DFT results

According to r2SCAN meta-GGA, SrCo2NbN3 (P2_1/c, no. 14) has an atomic volume of 14 Å^3/atom.
According to r2SCAN meta-GGA, CaAs2O6 (P-31m) has an atomic volume of 11 Å^3/atom.
According to HSE06 hybrid DFT, FeNb5O14 (P-1) has a calculated electronic band gap of 3.3 eV.
At the r2SCAN+rVV10 level, Ba2CuZrN3 (P4/nmm) shows a total magnetic moment per atom of 0.0 μ_B/atom.
According to r2SCAN+rVV10, the (0001) surface of TlNdTe2 (R-3m, no. 166) (remark: 4f levels left out) has an IP of 4.0 eV.
According to r2SCAN meta-GGA, Cr7Ge (I4/mmm, no. 139) has a theoretical density of 6.96 g/cc, an energy above the convex hull of competing phases of 20 meV atom⁻¹, a cohesion energy of 3.52 eV per atom and a DOS at the Fermi level of 0.46 per eV per atom.
According to r2SCAN meta-GGA, the (021) surface of Pt3Ga2As (Pnma, no. 62) has an E_vac − E_F of 4.8 eV.
At the r2SCAN+rVV10 level, CdFe2S4 (P-3m1, no. 164) shows a maximum local magnetic moment of 3.41 μ_B, a saturation magnetisation μ_0M_s of 0.00 T and an energy change from FM to the most stable non-FM ordering of -374 meV per magnetic atom.
According to r2SCAN meta-GGA, SrCa2Fe6As6 (C2/m) has a ΔE_f of -0.6 eV per atom.
According to r2SCAN+U, NaVF3 (Pnma) has a ΔE_f of -3.0 eV per atom.
According to r2SCAN+rVV10, the (110) surface of Hg2AsBr (I-42d, no. 122) has a surface formation energy of 0.2 J/m^2.
According to r2SCAN+rVV10, ZrWSe4 (P312) has a ΔE_f of -1.1 eV per atom.